According to r2SCAN meta-GGA, Ba₃Sr₆La₆Al₆Re₄O₃₅ (#71) has a D_calc of 7.01 g/cm3, an energy relative to the most stable decomposition products of 52 meV per atom and an E_coh of 6.25 eV per atom.